First-principles data

| formula | space group | theory | result |
|---|---|---|---|
| TaIrRhZn | I-4m2 | r2SCAN+rVV10 | density of states within about 0.2 eV of the Fermi level 0.269 states/eV per atom; mean Fermi velocity 7.514 10⁵ m/s |
| CdRh2In | Fm-3m | HISS | calculated band gap 0.00 eV |